Computed values

We ran r²SCAN on Zr2FePtBi2 in I-42d (at 300 K) and found that its lattice thermal conductivity κL is 6.8 W/(m·K), its lattice contribution to thermal conductivity in the isotopically pure limit is 6.8 W/(m·K), its phonon thermal conductivity κph in grains of size 100 nm is 4.0 W/(m·K), its thermal diffusivity due to phonons is 3.7 mm²/s, its isochoric heat capacity Cv is 1.85 MJ/(m³ K) and its heat-capacity-weighted relative anharmonic linewidth (% of phonon frequency) is 0.67.
We ran r²SCAN on Ag4(SO4)Te in P213 (remark: signs depend on the cell's orientation) and found that its second-harmonic generation coefficient d14 is -15.6 pm/V.